crystal & space group & functional & remark & enthalpy of formation [eV/atom] \\
\hline
MgTiIrGa & F-43m & DFT-LDA & - & -0.6 \\
Ga2Sb2TeS3Se2 & P1 & DFT (PBEsol) & - & -0.3 \\
Ag₅In & P6̄m2, no. 187 & PET-MAD-S 1.6 (machine-learned potential) & - & 0.0 \\
HfPt₂Cu & P4/mmm, no. 123 & r2SCAN meta-GGA & - & -0.8 \\
Cs₂WO₂F₄ & C2/m, no. 12 & DFT (PBEsol) & - & -2.6 \\
Sr₂CuO₂Cl & R3̄m, no. 166 & DFT (PBEsol) & - & -2.2 \\
Mg₄BiPN₆ & Cm, no. 8 & DFT (PBEsol) & - & -0.6 \\
SnPb3Se3Te & R3m & MACE-MPA-0 (machine-learned potential) & - & -0.4 \\
KSrI₃ & Cmcm, no. 63 & MS-B86bl & - & -1.7 \\
Hf5InPt4 & C2/m & DFT (PBEsol) & - & -0.7 \\
WAlS4 & C2/m & r2SCAN+SOC & - & -0.8 \\
OsIn₃ & P4₂/mnm, no. 136 & HSE06 hybrid DFT & - & -0.1 \\
Ga₄SnSb₂Se & I4̄2m, no. 121 & PET-OMAD-S (machine-learned potential) & - & -0.2 \\
Fr₂AuCl₅ & P4/mmm, no. 123 & r2SCAN meta-GGA & doubtful: it relaxed to a cell whose proportions differ from the given one's by over 8% & -1.4 \\
KTlPdClBr₃ & Pm, no. 6 & SCAN+rVV10 & - & -1.2 \\
Sc₃CoAl₃SiGe & P6̄, no. 174 & WC & - & -0.8 \\
Pb₃Sn₂SeTe₄ & I4mm, no. 107 & r2SCAN meta-GGA & - & -0.4 \\
La₄Sc & I4/m, no. 87 & PET-MAD-S 1.6 (machine-learned potential) & doubtful: it relaxed to a cell whose proportions differ from the given one's by over 8% & 0.0 \\
Ba₂AlSbO₆ & Fm3̄m, no. 225 & HSE06 hybrid DFT & - & -2.5 \\
AgBiO2 & P21/m & mBEEF & - & -0.9 \\
TiTaC & P2₁/m, no. 11 & HSE06 hybrid DFT & - & -0.8 \\
AlIn₂AuO₆ & P1̄, no. 2 & r2SCAN meta-GGA & - & -1.7 \\
ordered AuIn₀.₅Al₀.₅SSe & C2, no. 5 & MACE-MPA-0+D3(BJ) (machine-learned potential) & - & -0.4 \\
LuAgO & P4/nmm, no. 129 & SevenNet-l3i5 (machine-learned potential) & - & -2.1 \\
Zn₆S₅Te & Cm, no. 8 & DFT-LDA & doubtful: it includes the strain energy of another functional's geometry & -0.8 \\
SnPt₂S₂Se₄ & C2/m, no. 12 & r2SCAN+rVV10 & - & -0.5 \\
Sc₃AlC & P6₃/mmc, no. 194 & HSE06 hybrid DFT & - & -0.6 \\
ordered Ba₀.₅Sr₀.₅Mg₂InGa & Amm2, no. 38 & HSE06 hybrid DFT & - & -0.3 \\
ordered Cd₀.₇₅Zn₀.₂₅Se₀.₂₅Te₀.₇₅ & R3m, no. 160 & r2SCAN+D3(BJ)-ATM & - & -0.6 \\
ordered Hf₀.₅Zr₁.₅P & I4mm, no. 107 & r2SCAN meta-GGA & - & -1.1 \\
Pt₂CuAl₃ & P3̄m1, no. 164 & r2SCAN meta-GGA & - & -0.8 \\
BaMg2AgGa & I4mm & HSE06 hybrid DFT & - & -0.3 \\